DFT results

We ran TASK on monoclinic Ge4S2SeTe in Cm, no. 8 and found that its mean electron effective mass is 0.16 electron masses.
When tetragonal LaAg2Al2 in I4/mmm, no. 139 is calculated with r2SCAN+SOC, the volume is 21.5 Å³ per atom.